First-principles data

r2SCAN run on copper solute at the Σ11[1-10](113) symmetrical tilt grain boundary in face-centered cubic iridium, one solute per 0.86 nm² of boundary area (remark: this method missed its lab check) finished: ΔE_seg for the most stable segregation site, bulk Ir substitutional reference (negative = attractive) = -0.23 eV